Calculations on the Cu_i–Sn_Hf pair in baddeleyite-type HfO2 (charge 0, spin 1/2, about C1 symmetry, nucleus: O with 2 Hf at 2.02 to 2.10 Å and 1 Sn at 2.15 Å, 2.15 Å from the atom with the most spin) with r2SCAN on HSE06 geometries (remark: this charge is never the stable one; in a test radical the isotropic part was over 25% off the all-electron value) yield an isotropic part of the ¹⁷O hyperfine tensor of -83.4 MHz and an axial component of the ¹⁷O hyperfine tensor, (A∥ − A_iso)/2 of -12.1 MHz.